an O vacancy near the interface, SiO₂ on Si₃N₄ (distance to interface 2 = 0.4 Å, in a-Si₃N₄, Si coordination number 2) was studied in HISS (remark: one site in one model; a metastable level in HSE06; the glass itself may hold the carrier; the same calculation in HSE06 missed its lab check), where its thermodynamic transition level ε(+1/0) relative to the valence band maximum of amorphous Si₃N₄ equals 0.58 eV.